compound; space group; functional; remark; result
La4Al3Ga; Cm; DFT-PBEsol; doubtful: the cell and its end members may not have kept one structure; mixing energy relative to LaGa and LaAl in the Cmcm structure -1.592 meV atom⁻¹
Al4Ag5Zn3; Cm; SevenNet-l3i5 (machine-learned potential); -; θD from the mean sound velocity 146.6 K
RbKInF5; Pmmm; PET-MAD-S 1.6 (machine-learned potential); -; lowest optical-branch frequency at the BZ center (negative for an imaginary mode) -49.80 cm^-1
ScAgSSe; Cm; DFT (LDA); -; electron band mass 0.47 mₑ